Calculated properties

compound  space group  functional  remark  energy of mixing from ZrCl2 and HfCl2 in the R3m structure [meV/atom]
monoclinic HfZrCl4  #6  optB88-vdW  -  -0.231
rhombohedral HfZr3Cl8  #160  r²SCAN+rVV10  doubtful: it includes the strain energy of another functional's geometry  -0.052